DFT results

Formula; Space group; Theory; Remark; KLuTe2–KYTe2 mixing energy (R-3m endmembers as reference) [meV atom⁻¹]
K3Y2LuTe6; No. 12; LDA (VWN); doubtful: it includes the strain energy of another functional's geometry; 0.614